DFT-PBE gives Lu3ScCo2 in Fd-3m, cubic a V/N of 20.0 Å³/atom.

GFN1-xTB (tight binding) predicts that ordered Ge0.75Si0.25 in P3m1, trigonal ((0001) biaxial strain, ε = -1.5%) has a V/N of 23.2 Å³/atom.

DFT-PBEsol predicts that SnWO5 in I4mm has a formation energy per atom of -1.67 eV per atom.

GFN1-xTB (tight binding) predicts that a nanosheet of platinum disulfide (biaxial in-plane strain ε = +2.4%) (remark: without LO-TO splitting) has a highest-frequency Γ mode without LO–TO splitting of 315 cm^-1.

vdW-DF-C09 predicts that Ga4AlP5 in R3m has a hole effective mass (harmonic mean over directions) of 0.218 m₀.

PBEsol+D3(BJ) predicts that metatelluric acid in P2_12_12_1, orthorhombic ((001) biaxial strain, ε = -2.25%) has a computed Eg^dir of 1.845 eV.

BLYP predicts that Pb5SSeTe3 in I4mm, tetragonal has a formation energy per atom of -0.51 eV per atom.

DFT-HSE06 predicts that CuH2OCl in Cmcm, orthorhombic has a computed Eg^dir of 3.135 eV.

DFT-PBE gives ordered Sc0.8In0.2N in Immm, orthorhombic ((010) biaxial strain, ε = -0.8%) an E_strained − E_unstrained of 2.083 meV/atom and an avg. in-plane stress (+ = tension) of -3.230 GPa.

DFT-r2SCAN gives B2 BeCo a DOS near EF (about ±0.2 eV) of 0.865 states/eV per atom, an avg. Fermi velocity vF of 3.744 10⁵ m/s, a spin polarization ratio near the Fermi energy of -63.38 % and a largest local magnetic moment (spin contribution) of 0.478 μ_B.

DFT-PBE gives Li2ZrMoO6 in R3, rhombohedral (at a pressure of 7.5 GPa) a V/N of 10.4 Å³/atom.

In experiments on BaTiO3 (P4mm), the band gap is 3.1 eV (bulk). DFT-HSE06 gives barium titanate in Amm2, orthorhombic a computed E_gap of 3.77 eV.

MEAM (force field) predicts that CoCu3 in R-3m, rhombohedral ((11-20) biaxial strain, ε = -4.5%) has an E_strained − E_unstrained of 40.82 meV/atom and an avg. in-plane stress (+ = tension) of -12.60 GPa.

PET-OMat-S (machine-learned potential) gives Tl2Cd2Cl3I3 in P-4m2, tetragonal a V/N of 38.7 Å³/atom.

PBEsol+D3 predicts that tin nitride in I-43d, cubic has a C44 of 57.91 GPa.

DFT-PBE gives BAlN2 in P3m1, trigonal an orientationally averaged electronic relative permittivity εr,∞ of 4.891, a directionally averaged long-wavelength refractive index of 2.212 and a birefringence (ne − no) of 0.001.